First-principles data

At the r²SCAN+rVV10 level, one NH3 molecule in compacted SiO2 glass (TS geometry at one supercell's bottleneck, ringed by 8 Si and 8 O atoms and centred 1.74 Å from the nearest atom of the empty host, with a closest H–O contact of 1.82 Å) (remark: the glass is a bond-switching model; one of the path's saddles is unconfirmed, so the barrier may be too low; a lower path may be missing) shows a harmonic wavenumber of the guest with the glass held still (7th highest mode) of 890 cm-1, a harmonic wavenumber of the guest with the glass held still (8th highest mode) of 770 cm-1, a harmonic wavenumber of the guest with the glass held still (9th highest mode) of 590 cm-1, a harmonic wavenumber of the guest with the glass held still (10th highest mode) of 400 cm-1 and a harmonic wavenumber of the guest with the glass held still (11th highest mode) of 270 cm-1.
At the r²SCAN+rVV10 level, one NH3 molecule in silicon (amorphous, hydrogenated, 10 at.% H, cell formula H12Si108) (at one cell's bottleneck, in a ring of 17 Si atoms, centred 0.81 Å from the nearest atom of the undisturbed glass, closest contact H to H 1.64 Å, at the transition state) (remark: a learned potential made the glass; for the intact gas, which may also react with the glass) shows a harmonic wavenumber of the guest with the glass held still (7th highest mode) of 780 cm-1, a harmonic wavenumber of the guest with the glass held still (8th highest mode) of 700 cm-1, a harmonic wavenumber of the guest with the glass held still (9th highest mode) of 460 cm-1, a harmonic wavenumber of the guest with the glass held still (10th highest mode) of 290 cm-1 and a harmonic wavenumber of the guest with the glass held still (11th highest mode) of 180 cm-1.
At the r²SCAN+rVV10 level, one H2O molecule in organosilicate glass (SiCOH) with two methyl groups to three Si (modelled as Si27C18O45H54) (at one cell's lowest site, centred 2.92 Å from the nearest atom of the undisturbed glass, closest contact H to O 2.07 Å, at rest) (remark: the glass is a bond-switching model) shows a harmonic wavenumber of the guest with the glass held still (7th highest mode) of 130 cm-1, a harmonic wavenumber of the guest with the glass held still (8th highest mode) of 130 cm-1 and a harmonic wavenumber of the guest with the glass held still (9th highest mode) of 80 cm-1.
According to r²SCAN+rVV10, one H2 molecule in P-doped silica glass (PSG, atomic P/Si = 1/8, Si32P4O74 supercell) (most stable site in a single supercell, center 3.02 Å from the nearest unperturbed host atom, shortest guest–host distance d(H–O) = 2.79 Å, static) (remark: the glass is a bond-switching model) has a harmonic wavenumber of the guest with the glass held still (highest mode) of 4350 cm-1, a harmonic wavenumber of the guest with the glass held still (2nd highest mode) of 250 cm-1, a harmonic wavenumber of the guest with the glass held still (3rd highest mode) of 210 cm-1, a harmonic wavenumber of the guest with the glass held still (4th highest mode) of 180 cm-1, a harmonic wavenumber of the guest with the glass held still (5th highest mode) of 130 cm-1 and a harmonic wavenumber of the guest with the glass held still (6th highest mode) of 120 cm-1.
According to r²SCAN+rVV10, one HF molecule in Si32C16O48H32 supercell representing OSG (SiCOH) with one CH2 bridge per three oxygen bridges (most stable site in a single supercell, center 2.44 Å from the nearest unperturbed host atom, shortest guest–host distance d(H–O) = 1.61 Å, static) (remark: the glass is a bond-switching model) has a harmonic wavenumber of the guest with the glass held still (highest mode) of 3290 cm-1, a harmonic wavenumber of the guest with the glass held still (2nd highest mode) of 880 cm-1, a harmonic wavenumber of the guest with the glass held still (3rd highest mode) of 770 cm-1, a harmonic wavenumber of the guest with the glass held still (4th highest mode) of 210 cm-1, a harmonic wavenumber of the guest with the glass held still (5th highest mode) of 100 cm-1 and a harmonic wavenumber of the guest with the glass held still (6th highest mode) of 60 cm-1.
At the r²SCAN+rVV10 level, one He atom in vitreous TiO2 (most stable site in a single supercell, center 2.35 Å from the nearest unperturbed host atom, shortest guest–host distance d(He–O) = 2.41 Å, static) (remark: a learned potential made the glass) shows a harmonic wavenumber of the guest with the glass held still (highest mode) of 380 cm-1, a harmonic wavenumber of the guest with the glass held still (2nd highest mode) of 230 cm-1 and a harmonic wavenumber of the guest with the glass held still (3rd highest mode) of 180 cm-1.
At the r²SCAN+rVV10 level, one H2 molecule in a-SiO2 (1 OH per 6 Si, Si36O75H6 supercell) (most stable site in a single supercell, center 3.18 Å from the nearest unperturbed host atom, shortest guest–host distance d(H–O) = 2.96 Å, static) (remark: the glass is a bond-switching model) shows a harmonic wavenumber of the guest with the glass held still (highest mode) of 4350 cm-1, a harmonic wavenumber of the guest with the glass held still (2nd highest mode) of 280 cm-1, a harmonic wavenumber of the guest with the glass held still (3rd highest mode) of 190 cm-1 and a harmonic wavenumber of the guest with the glass held still (4th highest mode) of 170 cm-1.
According to r²SCAN+rVV10, one He atom in vitreous HfSiO4 (saddle point at the diffusion bottleneck in one simulation cell, ring of 2 Hf + 3 Si + 5 O, center 2.28 Å from the nearest unperturbed host atom, closest contact d(He–O) = 2.39 Å) (remark: a learned potential made the glass) has a harmonic wavenumber of the guest with the glass held still (highest mode) of 440 cm-1 and a harmonic wavenumber of the guest with the glass held still (2nd highest mode) of 300 cm-1.